Simulation summary

Task: estimate the DFT-PBEsol result for Hf2CS MAX phase (P63/mmc) (-3% biaxial strain in the (0001) plane, other dimensions held).
Answer: average DOS within approximately ±0.2 eV of the Fermi level 0.159 states/eV per atom, E_strained − E_unstrained 40.20 meV atom⁻¹ and average in-plane normal stress (+ tensile, − compressive) -15.34 GPa

Q: What does DFT-r2SCAN give for CrMoAs2 (Pmc21) (at 4 GPa)?
A: The average DOS within approximately ±0.2 eV of the Fermi level is 0.690 states/eV per atom.

Task: estimate the MS-PBEl result for Co2 Pt7 (P-31m).
Answer: average DOS within approximately ±0.2 eV of the Fermi level 0.799 states/eV per atom, spin polarization near the Fermi level -4.62 % and maximum site-projected spin moment 2.179 μ_B

Q: What does SOGGA give for Mn6Si3Ge (R3m)?
A: The average DOS within approximately ±0.2 eV of the Fermi level is 0.930 states/eV per atom, the spin polarization near the Fermi level is 64.57 % and the maximum site-projected spin moment is 1.020 μ_B.

Q: What does DFT-r2SCAN give for Ti6IrNi (Pm-3)?
A: The average DOS within approximately ±0.2 eV of the Fermi level is 1.248 states/eV per atom.

Task: estimate the DFT-HSE06 result for Hg1 Lu1 Pb1 (P6_3/mmc).
Answer: average DOS within approximately ±0.2 eV of the Fermi level 0.373 states/eV per atom

Task: estimate the DFT (LDA) result for Cd4 Pb1 Te5 (R-3m) (at 3 gigapascals) (remark: doubtful).
Answer: average DOS within approximately ±0.2 eV of the Fermi level 0.315 states/eV per atom

Q: What does DFT-HSE06 give for Ag4 Al1 Au4 (Cm) ((001) biaxial strain, ε = -2%)?
A: The average DOS within approximately ±0.2 eV of the Fermi level is 0.241 states/eV per atom, the E_strained − E_unstrained is 3.852 meV atom⁻¹ and the average in-plane normal stress (+ tensile, − compressive) is -1.730 GPa.